Calculated properties

- ZnAlBSe4 (No. 82), same cell size and shape as ZnAlBS4: r²SCAN lowest optical-branch frequency at the BZ center (negative for an imaginary mode) 92.55 cm⁻¹, one-third of the trace of the high-frequency dielectric tensor 6.614, directionally averaged long-wavelength refractive index 2.572, optical birefringence (extraordinary minus ordinary) -0.043
- Cd2OS (No. 156), at 1 GPa: optPBE-vdW mean atomic volume 21.2 Å³/atom
- BaAs (No. 187): r²SCAN ΔEf -1.26 eV atom⁻¹
- Fr2PIBr4 (No. 107): GGA-PBEsol (remark: without LO-TO splitting) highest phonon wavenumber at q = 0 (without LO–TO splitting) 326 cm⁻¹
- ordered TiSSe0.5Te0.5 (No. 156): rVV10 density of states within about 0.2 eV of the Fermi energy 0.369 states/eV per atom, Voigt–Reuss–Hill shear modulus 20.40 GPa, Young's modulus E in the Hill approximation 51.66 GPa, elastic tensor component C11 103.9 GPa, elastic tensor component C12 28.17 GPa, elastic tensor component C13 14.90 GPa
- Hg2Zn6S5Se3 (P3m1): r²SCAN mean atomic volume 22.2 Å³/atom
- Ca2ZnNAs (P21/m): PBEsol+D3(BJ) (remark: doubtful: it includes the strain energy of another functional's geometry) ΔEf -0.99 eV atom⁻¹
- Lu4C2SbAs (No. 187): GGA-PBEsol elastic tensor component C33 203.0 GPa, elastic tensor component C44 68.80 GPa, polycrystalline Poisson's ratio ν (Hill average) 0.255, polycrystalline longitudinal sound velocity 4.205 km s⁻¹, transverse elastic wave velocity in the polycrystal 2.411 km s⁻¹, Debye temperature from elastic wave velocities 300.1 K